First-principles data

- rutile TiO2 with 1 Ti replaced by Be and 2 by Ta in a supercell of 16 formula units, lowest-energy configuration in the search, zero-stress geometry, symmetry Cm, a ≤ b along the parent rutile axes: PBEsol (remark: not checked against measurements; the rutile cell is partly reconstructed; the rutile cell can't hold a distortion that may lower it; the cell is polar, so this may be a frozen ferroelectric's response; undoped rutile TiO2 comes out much too soft; includes local shifts around the defects) P_ion (formal charges) 13.1 μC/cm²
- reaction of Sn(OH)3(OSi(OH)3) with H3PO4 in water to give Sn(OH)3(OP(O)(OH)2) and Si(OH)4, 1 M undissociated species in pure water, implicit solvent only: ωB97M-V/SMD//B3LYP-D4 (remark: checked against only a few measurements) Gibbs free energy change for the reaction at 25 °C -9.9 kJ mol⁻¹, change in electronic energy on reaction -7.8 kJ mol⁻¹
- amorphous In-Ga-Zn oxide (In:Ga:Zn = 1:3:2), O atom (bonded to 1 Ga and 3 Zn; 3.85 Å from the defect) at interstitial H (charge +1; as a hydroxyl; nearest metals Ga at 2.3 Å, Zn at 2.4 Å, Ga at 3.3 Å, Zn at 3.3 Å and Zn at 3.4 Å): LAK on r²SCAN geometries (remark: such values missed their lab check; a learned potential made the glass; the sign means little, as η is near 1) C_Q(¹⁷O) 1.83 MHz
- V grown pseudomorphically on Ta(100), 1 atomic layer: r²SCAN+rVV10 E_vac − EF 3.48 eV, minimum first-layer–substrate Ta distance 2.70 Å, first-layer Bader charge per atom 0.10 e, unsigned Hirshfeld spin moment per atom in the outermost layer 2.10 Bohr magnetons, d-band center of the top layer relative to the Fermi level 1.02 eV
- amorphous multicomponent oxide with In, Ga and Zn cations in a mole ratio of 10:1:1, In atom (with a share of the trapped electrons; neighbours O at 2.16, 2.18 and 2.22 Å; nearest metal In at 2.90 Å; 2.62 Å from the defect) at interstitial H (charge -1; as a hydroxyl; nearest metals In at 2.4 Å, In at 2.5 Å, In at 2.5 Å, In at 2.6 Å and In at 3.1 Å): HSE06 ΔSCF on r²SCAN geometries (remark: not checked against measurements; a learned potential made the glass; it may ionize in a larger cell; metals trap two of the electrons, and in HSE06 such forms are almost never as stable as charge +1; includes a lasting rearrangement of the glass; without the cell's charged background, about 0.2 eV higher per unit of positive charge) EB(In 3d) − ⟨EB(In 3d, defect-free film)⟩ -0.61 eV
- shorted FeCAP made of (001)-oriented Pca21 Hf0.5Zr0.5O2 and W(110) electrodes, 8 cation planes thick, ordered alloy, at -2% biaxial strain, bcc W strained to fit the film, abrupt single-domain model, polarization counted from cubic fluorite, planes counted from the interface that the polarization points away from: r²SCAN+rVV10 (remark: not checked against measurements) average Bader charge of the cations in cation plane 1 2.46 e, average Bader charge of the cations in cation plane 2 2.66 e, average Bader charge of the cations in cation plane 3 2.66 e, average Bader charge of the cations in cation plane 4 2.66 e, average Bader charge of the cations in cation plane 5 2.66 e, average Bader charge of the cations in cation plane 6 2.66 e
- A15 V3As in Pm-3n, crystal structure from r2SCAN: HSE06 (remark: this method found a gap on its coarse mesh, which may be false) areal ballistic conductance for transport normal to the (001) plane 0.197 ×10¹⁵ S/m², areal ballistic conductance for transport normal to the (110) plane 0.207 ×10¹⁵ S/m², areal ballistic conductance for transport normal to the (111) plane 0.209 ×10¹⁵ S/m²
- clean (110) facet of W, reaction Mo(MeCp)(CO)2(NO) → O* + C8H7MoNO2* (Mo(MeCp)(CO)2(NO) = dicarbonyl(methylcyclopentadienyl)(nitrosyl)molybdenum) at a full inhibitor layer of acetic acid (bound by AcOH → C2H3O2* + ½ H2; 7.4 per nm²), surface cell area 1.48 nm², p = 10 Pa: transition-state theory on optB88-vdW//r²SCAN+rVV10 (remark: not checked against measurements; from a constrained structure, not a true saddle; the inhibitors move aside, over an unknown barrier; with estimated vibrations) log10 of the surface reaction rate constant relative to the adsorbed state, k in s⁻¹, T = 250 °C -30.0